According to r²SCAN, MgCdZnS3 (Imm2) has a CBM effective mass of 0.21 mₑ.

According to HSE06+D3, ordered Sr0.5Ca0.5I2 (P2/m) (remark: doubtful) has a CBM effective mass of 0.64 mₑ.

According to r²SCAN, Cs3Ag2Cl3Br2 (I4/mmm) has a CBM effective mass of 0.35 mₑ.

At the LDA level, K2Mg2CuAgSe4 (P-1) shows a CBM effective mass of 0.33 mₑ.

According to PBEsol, Al2SeS2 (Cc) (remark: doubtful: it relaxed to a cell whose proportions differ from the given one's by over 8%) has a CBM effective mass of 0.38 mₑ.

At the r2SCAN+D3(BJ) level, LuScS2Br2 (Pmm2) shows a CBM effective mass of 1.70 mₑ.

At the r²SCAN level, SrCaSn (F-43m) shows a CBM effective mass of 0.48 mₑ.

At the LDA level, KNaHg2Br6 (R-3) shows a CBM effective mass of 0.45 mₑ.

According to LDA, MgHg2Se2S (P1) (remark: doubtful: the gap is so narrow that the bands may be inverted) has a CBM effective mass of 0.03 mₑ.

According to PBEsol, KTcO3 (P21/m) (remark: doubtful) has a CBM effective mass of 1.99 mₑ.

According to HISS, a 2D slab of yttrium bromide (R-3) (3-layer) has a CBM effective mass of 1.06 mₑ.

At the r²SCAN level, Ca2Ti2SnO8 (C2/m) (remark: doubtful) shows a CBM effective mass of 2.21 mₑ.